DFT results

## polar Pca2₁ phase of HfO2 with 6.25 cat.% Sc and compensating vacancies on 1.56% of O sites, (001) thin film under -2% biaxial strain, one quasirandom Hf30Sc2O63 supercell
DFT-PBEsol results
remark: not checked against measurements
mean static permittivity (at fixed strain): 20.7
static permittivity normal to the film (at fixed strain): 22.0
mean optical permittivity: 5.11
static permittivity along the long axis a (at fixed strain): 18.4
static permittivity along b (at fixed strain): 21.7
static permittivity along the polar axis c (at fixed strain): 22.0

## polar Pca2₁ phase of ZrO2 with 6.25 cat.% Ni and compensating vacancies on 3.12% of O sites, stress-free, Zr30Ni2O62 SQS supercell, one configuration
DFT-r2SCAN results
mean static permittivity (at fixed strain): 26.9
static permittivity along the long axis a (at fixed strain): 21.2
static permittivity along b (at fixed strain): 26.8
static permittivity along the polar axis c (at fixed strain): 32.8

## Pca21-phase Hf0.5Zr0.5O2 with germanium on 6.25% of its cation sites and charge-uncompensated vacancies on 3.12% of its O sites, stress-free, Hf15Zr15Ge2O62 SQS supercell, one configuration
DFT-r2SCAN results
remark: not checked against measurements
mean static permittivity (at fixed strain): 24.4
mean optical permittivity: 4.91
static permittivity along the long axis a (at fixed strain): 22.9
static permittivity along b (at fixed strain): 24.6
static permittivity along the polar axis c (at fixed strain): 25.7

## Y-substituted m-phase Hf0.5Zr0.5O2 (P21/c) with an Y cation fraction of 12.5% and a compensating O-vacancy fraction of 3.12%, in-plane cell vectors of the polar phase's (001) plane scaled by -2% biaxial strain, own orientation of lowest energy, one special quasi-random Hf14Zr14Y4O62 cell
DFT-PBEsol results
remark: not checked against measurements
mean static permittivity (at fixed strain): 18.2
static permittivity normal to the film (at fixed strain, with its long axis along the film's normal and its twofold axis in the film's plane): 16.2
mean optical permittivity: 5.00
lowest principal static permittivity (at fixed strain): 16.0
middle principal static permittivity (at fixed strain): 18.7
highest principal static permittivity (at fixed strain): 19.9

## Pr-substituted m-phase ZrO2 (P21/c) with a Pr cation fraction of 6.25% and a compensating O-vacancy fraction of 1.56%, stress-free, Zr30Pr2O63 SQS supercell, one configuration
DFT (LDA) results
mean static permittivity (at fixed strain): 19.9
lowest principal static permittivity (at fixed strain): 16.4
middle principal static permittivity (at fixed strain): 20.7
highest principal static permittivity (at fixed strain): 22.5

## magnesium-doped tetragonal ZrO2 (space group P42/nmc) with Mg on 3.12% of its cation sites and compensating vacancies on 1.56% of its O sites, in-plane cell vectors of the polar phase's (001) plane scaled by -2% biaxial strain, own orientation of lowest energy, one special quasi-random Zr31MgO63 cell
r2SCAN+rVV10 results
remark: this method missed its lab check
mean static permittivity (at fixed strain): 37.4
static permittivity normal to the film (at fixed strain, with its fourfold axis in the film's plane): 50.0
lowest principal static permittivity (at fixed strain): 19.1
middle principal static permittivity (at fixed strain): 42.5
highest principal static permittivity (at fixed strain): 50.5

## rutile TiO2 with 1 Ge for Ti in 8 formula units, (110) film clamped to the lattice of RuO2, space group Cm, the ideal rutile cell's axes a ≤ b, single domain at 0 K and fixed strain
DFT (LDA) results
remark: the same calculation in r2SCAN+rVV10 missed its lab check; a very soft mode makes the permittivity uncertain normal to the film; for one orientation of the dopants; the cell is polar, so this may be a frozen ferroelectric's response; undoped rutile TiO2 comes out much too soft
mean static permittivity: 266
static permittivity normal to the film: 197
static permittivity along a: 211
static permittivity along b: 211
static permittivity along c: 374

## rutile-type TiO2 with 4 substitutional Ta and 1 vacancy, both on the Ti sublattice, per 16 formula units, most stable configuration found, fully relaxed cell, F222 symmetry, parent rutile axes a ≤ b, monodomain response at 0 K and fixed strain
r2SCAN+rVV10 with PBEsol's Born charges and ε∞ results
remark: this method missed its lab check; the rutile cell can't hold a distortion that may lower it; functionals disagree on whether it's polar; undoped rutile TiO2 comes out much too soft
mean static permittivity: 530
static permittivity along a: 710
static permittivity along b: 710
static permittivity along c: 171

## cation-codoped polar orthorhombic HfO2 containing Al (6.25% of cation sites) and V (6.25% of cation sites), stress-free, Hf28Al2V2O64 SQS supercell, one configuration
DFT-PBEsol results
mean static permittivity (at fixed strain): 29.7
static permittivity along the long axis a (at fixed strain): 21.5
static permittivity along b (at fixed strain): 32.2
static permittivity along the polar axis c (at fixed strain): 35.5

## polar orthorhombic (Pca21) HfO2, (011) film at -2% biaxial strain
DFT-PBEsol results
remark: not checked against measurements
mean static permittivity (at fixed strain): 21.2
static permittivity normal to the film (at fixed strain): 23.0
mean optical permittivity: 5.15
static permittivity along the long axis a (at fixed strain): 18.5
static permittivity along b (at fixed strain): 23.8
static permittivity along the polar axis c (at fixed strain): 21.2

## aluminum-doped tetragonal HfO2 (space group P42/nmc) with Al on 12.5% of its cation sites and compensating vacancies on 3.12% of its O sites, in-plane cell vectors of the polar phase's (111) plane scaled by 0% biaxial strain, own orientation of lowest energy, one special quasi-random Hf28Al4O62 cell
DFT-PBEsol results
remark: the same calculation in r2SCAN+rVV10 missed its lab check; the tetragonal cell is distorted, and is tetragonal only on average
mean static permittivity (at fixed strain): 24.2
static permittivity normal to the film (at fixed strain, with its fourfold axis at about 55° to the film's normal): 24.6
lowest principal static permittivity (at fixed strain): 19.2
middle principal static permittivity (at fixed strain): 25.0
highest principal static permittivity (at fixed strain): 28.4

## polar Pca2₁ phase of Hf0.75Zr0.25O2 with 12.5 cat.% Al and compensating vacancies on 3.12% of O sites, stress-free, Hf21Zr7Al4O62 SQS supercell, one configuration
DFT (LDA) results
mean static permittivity (at fixed strain): 24.1
static permittivity along the long axis a (at fixed strain): 19.3
static permittivity along b (at fixed strain): 24.6
static permittivity along the polar axis c (at fixed strain): 28.6

## tetragonal P42/nmc HfO2 with La substituting 3.12% of the cation sites and F substituting 1.56% of the anion sites, stress-free, Hf31LaO63F SQS supercell, one configuration
DFT-HSE06 results
remark: the same calculation in r2SCAN+rVV10 missed its lab check; the tetragonal cell is distorted, and is tetragonal only on average
mean static permittivity (at fixed strain): 34.4
lowest principal static permittivity (at fixed strain): 18.2
middle principal static permittivity (at fixed strain): 39.1
highest principal static permittivity (at fixed strain): 45.7

## tetragonal (P42/nmc) Hf0.5Zr0.5O2 with Ca on 6.25% of the cation sites and compensating vacancies on 3.12% of the O sites, stress-free, one quasi-random Hf15Zr15Ca2O62 cell
DFT (LDA) results
remark: the same calculation in r2SCAN+rVV10 missed its lab check; the tetragonal cell is distorted, and is tetragonal only on average
mean static permittivity (at fixed strain): 33.7
lowest principal static permittivity (at fixed strain): 25.4
middle principal static permittivity (at fixed strain): 30.7
highest principal static permittivity (at fixed strain): 45.0

## perovskite SrTiO3 with 1 Mg substituting for Ti and 1 O vacancy per 8 formula units, 0 K clamped monodomain response, lowest-energy atomic arrangement found, zero-stress geometry in Pm, axes apc ≤ bpc ≤ cpc
DFT (LDA) results
remark: the same calculation in r2SCAN+rVV10 missed its lab check; functionals disagree over twofold along one direction; the cell is polar, so this may be a frozen ferroelectric's response; omits the quantum motion that keeps real SrTiO3 non-polar
mean static permittivity: 148
static permittivity along a: 142
static permittivity along b: 139
static permittivity along c: 164

## P42/nmc ZrO2 containing 6.25 cation% Al, 3.12 cation% Ge and compensating vacancies on 1.56% of O sites, stress-free, Zr29Al2GeO63 SQS supercell, one configuration
r2SCAN+rVV10 results
remark: this method missed its lab check; the tetragonal cell is distorted, and is tetragonal only on average
mean static permittivity (at fixed strain): 34.0
lowest principal static permittivity (at fixed strain): 20.6
middle principal static permittivity (at fixed strain): 35.2
highest principal static permittivity (at fixed strain): 46.3